[TM] YCr2Si2 [I4/mmm]: density of states N(E) averaged over approximately EF ± 0.2 eV = 0.447 states/eV per atom, max. atomic spin moment ms = 2.248 Bohr magnetons
[r2SCAN] Pd4NiAuSn2 [Pmmm], keeping the Pd4NiCuSn2 lattice: density of states N(E) averaged over approximately EF ± 0.2 eV = 0.380 states/eV per atom
[r2SCAN] CaFeAuSi2 [I-4m2] (remark: not the ground state): density of states N(E) averaged over approximately EF ± 0.2 eV = 0.578 states/eV per atom, spin polarization near EF = -41.12 %, max. atomic spin moment ms = 2.594 Bohr magnetons
[r2SCAN] In2CuSb [Amm2] (remark: doubtful): density of states N(E) averaged over approximately EF ± 0.2 eV = 0.293 states/eV per atom
[HSE06] GdPd2Si2 [I4/mmm], -1.5% strain applied along the [001] axis: density of states N(E) averaged over approximately EF ± 0.2 eV = 0.342 states/eV per atom, spin polarization near EF = -3.91 %, max. atomic spin moment ms = 7.095 Bohr magnetons
[AM05] TiIr2Ge [Fm-3m], on the lattice of FeIr2Ge: density of states N(E) averaged over approximately EF ± 0.2 eV = 1.614 states/eV per atom, average electron speed at the Fermi level = 2.060 10⁵ m/s
[r2SCAN] B2 TiRu [Pm-3m], +6.75% shear strain between [110] and [001]: density of states N(E) averaged over approximately EF ± 0.2 eV = 0.226 states/eV per atom, average electron speed at the Fermi level = 7.395 10⁵ m/s, strain energy per atom = 19.00 meV per atom, shear stress = 6.315 GPa
[WC] Mn5Ni [Amm2]: density of states N(E) averaged over approximately EF ± 0.2 eV = 1.302 states/eV per atom
[r2SCAN-L] W2RuPt [P4/mmm], keeping the W2RuNi lattice (remark: doubtful): density of states N(E) averaged over approximately EF ± 0.2 eV = 0.442 states/eV per atom
[TPSS] chromium [Im-3m], +1% (001) biaxial strain: density of states N(E) averaged over approximately EF ± 0.2 eV = 0.692 states/eV per atom, average electron speed at the Fermi level = 5.304 10⁵ m/s, strain energy per atom = 3.925 meV per atom, half-trace of the in-plane stress tensor (compression negative) = 5.640 GPa
[r2SCAN] In3GaAs4 [I4/mmm], at 1.5 GPa: density of states N(E) averaged over approximately EF ± 0.2 eV = 0.524 states/eV per atom
[r2SCAN] NiCoSi [P4/nmm]: density of states N(E) averaged over approximately EF ± 0.2 eV = 0.718 states/eV per atom, spin polarization near EF = -71.86 %, max. atomic spin moment ms = 0.954 Bohr magnetons